Calculated properties

According to r2SCAN, Li3PaZr2Se6 (space group C2/m) has a normalized first moment of the occupied Se 4p projected density of states about E_F of -3.98 eV.
According to r2SCAN+rVV10, rock-salt GdSb has a normalized first moment of the occupied Sb 5p projected density of states about E_F of -2.09 eV.